Relaxed structures from a DFT study of dicobalt hexacarbonyl tert-butylacetylene adsorbed on bare Si0.5Ge0.5(100), with buckled dimers (p(2×2))

They can include metastable forms and reference structures, such as a clean host or a free molecule. Learned potentials proposed many of the starting structures, and made any amorphous part.

A slab (C12Co2Ge56H42O6Si56), relaxed in r2SCAN+rVV10 with the first 64 atoms held:
174
Lattice="15.6507 0 0 0 15.6507 0 0 0 34" pbc="T T F"
H 3.106 1.932 5.044
H 12.511 1.949 5.015
H 0.802 1.977 5.049
H 4.72 1.985 5.044
H 7.021 1.953 5.046
H 8.6 1.961 5.017
H 10.97 1.971 5.021
H 14.876 1.952 5.017
H 0.786 5.855 5
H 3.148 5.877 5.029
H 4.722 5.863 5.037
H 7.016 5.871 5.036
H 8.607 5.855 5.006
H 10.966 5.875 5.018
H 12.543 5.861 5.042
H 14.841 5.87 5.036
H 0.775 9.786 5.017
H 3.144 9.796 5.021
H 4.685 9.774 5.015
H 7.051 9.777 5.017
H 8.627 9.803 5.049
H 10.931 9.757 5.044
H 12.545 9.81 5.044
H 14.847 9.778 5.046
H 0.782 13.68 5.006
H 3.14 13.701 5.018
H 4.718 13.687 5.042
H 7.015 13.696 5.036
H 8.612 13.68 5
H 10.973 13.703 5.029
H 12.547 13.688 5.037
H 14.841 13.697 5.036
Si 1.956 1.956 5.959
Si 5.869 1.956 5.959
Ge 9.782 1.956 5.959
Ge 13.694 1.956 5.959
Ge 1.956 5.869 5.959
Si 5.869 5.869 5.959
Ge 9.782 5.869 5.959
Si 13.694 5.869 5.959
Ge 1.956 9.782 5.959
Ge 5.869 9.782 5.959
Si 9.782 9.782 5.959
Si 13.694 9.782 5.959
Ge 1.956 13.694 5.959
Si 5.869 13.694 5.959
Ge 9.782 13.694 5.959
Si 13.694 13.694 5.959
Ge 1.956 0 7.343
Si 5.869 0 7.343
Si 9.782 0 7.343
Si 13.694 0 7.343
Si 1.956 3.913 7.343
Ge 5.869 3.913 7.343
Ge 9.782 3.913 7.343
Ge 13.694 3.913 7.343
Si 1.956 7.825 7.343
Si 5.869 7.825 7.343
Ge 9.782 7.825 7.343
Si 13.694 7.825 7.343
Ge 1.956 11.738 7.343
Ge 5.869 11.738 7.343
Si 9.782 11.738 7.343
Ge 13.694 11.738 7.343
Ge 7.83 0.006 8.732
Ge 0.029 3.943 8.739
Si 11.738 3.918 8.722
Si 3.888 3.954 8.705
Si 3.912 7.748 8.672
Ge 0.003 7.842 8.721
Si 11.762 7.781 8.69
Si 3.921 11.758 8.707
Ge 7.851 11.769 8.746
Si 11.716 11.776 8.707
Si 3.939 15.601 8.683
Si 11.734 15.564 8.678
Ge 7.817 3.968 8.777
Ge 7.793 7.813 8.765
Ge 15.647 11.797 8.792
Ge 15.624 15.633 8.765
Ge 3.942 1.933 9.977
Ge 11.762 1.899 9.989
Ge 3.959 9.746 9.963
Ge 11.768 9.764 9.99
Si 7.8 1.982 10.056
Si 15.624 1.982 10.053
Si 3.928 5.857 10.142
Si 7.813 9.807 10.065
Si 15.632 9.802 10.066
Si 7.76 5.892 10.21
Ge 11.755 5.857 10.171
Ge 15.646 5.9 10.221
Ge 3.945 13.683 10.166
Si 11.76 13.675 10.152
Si 15.62 13.728 10.236
Ge 7.833 13.717 10.251
Ge 1.979 9.769 11.348
Ge 1.948 1.943 11.39
Si 5.875 1.935 11.362
Ge 9.767 1.948 11.404
Si 13.703 1.963 11.374
Si 5.881 9.791 11.383
Ge 9.78 9.815 11.396
Si 13.704 9.753 11.37
Si 13.694 5.844 11.633
Ge 2.008 5.884 11.637
Si 5.826 5.897 11.584
Ge 9.722 5.864 11.594
Si 5.865 13.701 11.647
Si 13.677 13.731 11.581
Ge 1.949 13.762 11.629
Ge 9.849 13.661 11.673
Si 13.668 7.892 12.84
Ge 13.601 11.651 12.84
Si 5.808 0.099 12.872
Si 13.649 0.108 12.863
Ge 5.892 3.829 12.884
Si 13.748 3.813 12.866
Si 5.738 7.921 12.874
Si 9.691 7.887 12.862
Ge 1.971 11.682 12.944
Si 5.949 11.652 12.876
Si 2.097 0.105 12.987
Ge 9.944 0.056 13.045
Ge 1.804 3.849 13.02
Ge 9.632 3.857 13.019
Ge 2.116 7.954 12.967
Ge 9.699 11.616 13.074
Si 0.031 0.961 13.621
Si 11.73 2.976 13.635
Si 7.721 8.834 13.644
Si 7.842 0.952 13.657
Si 3.857 2.894 13.671
Si 3.994 10.719 13.683
Si 0.018 8.586 13.935
Ge 11.652 8.513 14.032
Si 11.726 10.905 14.168
Ge 15.602 11.019 14.155
Ge 3.984 0.595 14.498
Ge 11.879 0.705 14.523
Ge 15.522 3.251 14.518
Ge 7.701 11.114 14.521
Ge 7.728 3.247 14.55
Ge 4.001 8.431 14.56
H 13.555 9.498 14.846
H 11.821 13.363 15.318
C 13.514 9.951 15.842
H 13.528 13.21 15.78
C 0.193 8.028 15.886
C 12.387 10.779 15.968
O 13.008 6.042 16.128
C 12.599 7.109 16.247
C 12.503 13.223 16.164
Co 15.464 9.794 16.253
O 0.471 7.017 16.402
O 8.987 8.481 16.524
C 10.125 8.637 16.466
Co 11.879 8.697 16.464
C 1.403 10.528 16.473
H 10.04 11.989 16.531
O 2.403 11.027 16.731
H 12.391 14.093 16.814
C 12.18 11.936 16.942
C 10.717 11.999 17.39
C 15.141 9.478 17.928
H 14.143 11.929 17.875
H 10.463 11.149 18.025
H 10.533 12.916 17.955
C 12.011 8.756 18.221
C 13.092 11.896 18.166
H 12.929 11.012 18.779
H 12.892 12.768 18.792
O 14.971 9.261 19.036
O 11.978 8.673 19.36

The free adsorbate (C12Co2H10O6), relaxed in r2SCAN+rVV10:
30
C12Co2H10O6
C -2.47 1.545 0.081
C -0.959 1.388 0.228
C -0.226 2.407 -0.661
C -0.563 1.609 1.705
C -0.489 0.026 -0.118
C 0.654 -0.604 -0.47
Co -0.966 -1.7 -0.315
C -0.715 -2.731 1.109
O -0.536 -3.334 2.061
C -0.555 -2.855 -1.605
O -0.203 -3.539 -2.45
C -2.747 -1.596 -0.367
O -3.887 -1.559 -0.419
Co 2.526 -0.795 -0.413
C 4.089 -0.775 -1.234
O 5.091 -0.755 -1.783
C 2.83 0.56 0.654
O 3.091 1.372 1.423
C 2.499 -2.506 -0.001
O 2.468 -3.593 0.357
H -2.762 2.566 0.33
H -3.001 0.868 0.751
H -2.789 1.336 -0.941
H -0.471 2.251 -1.713
H -0.533 3.418 -0.387
H 0.855 2.328 -0.542
H -1.062 0.885 2.351
H 0.513 1.524 1.849
H -0.875 2.612 2
H 1.192 -0.354 -1.479
